Computed values

| Formula | Symmetry | Theory | Remark | Result |
|---|---|---|---|---|
| ZrSiC2 | R3m | PET-MAD-S 1.6 (machine-learned potential) | doubtful: the cell is unstable against strain in DFT | single-crystal elastic constant C44 29.60 GPa; isotropic Poisson ratio (VRH) 0.325; aggregate compressional wave velocity VP 7.351 km s⁻¹; transverse sound velocity vt of the polycrystalline aggregate 3.747 km s⁻¹; Debye temperature from elastic constants 526.1 K |
| hexagonal Ca3ZnO4 | P-6m2 | PBE | - | heat of formation -2.46 eV per atom |
| rhombohedral BiRuO3 | R3m | MACE-MPA-0 (machine-learned potential) | - | frequency of the lowest Γ-point optical mode (negative values denote imaginary frequencies) 80.33 cm⁻¹ |
| trigonal W3SnSSe7 | P3m1 | PBE+D3(BJ) | - | atomic volume 20.6 Å³ per atom |